KInSn4S10 (C2/m), orbitals: In K S Sn by r2SCAN+rVV10 -> share of Sn p at the top of a free layer's filled states 0.00 %, share of In s at the bottom of a free layer's empty states 3 %, share of In p at the bottom of a free layer's empty states 0.00 %, share of K s at the bottom of a free layer's empty states 1 %, share of S s at the bottom of a free layer's empty states 1 %, share of S p at the bottom of a free layer's empty states 50 %